Computed values

formula, space group, method, electronic contribution to the dielectric constant from r2SCAN
NaNbO3, Pbcm, r²SCAN, 3.34
Ca2SnS4, Pbam, r²SCAN, 6.06